substitutional C on the Si sublattice with added H, close to the interface of SiO2 on 4H-SiC(11-20), depth 6.8 Å in 4H-SiC, interface 1; DFT-HSE06 (remark: one site in one model; not checked against measurements); reaction energy ΔE for passivation with H2 molecules as the atom reservoir (ΔE < 0 if exothermic, EF at midgap in 4H-SiC): 0.64 eV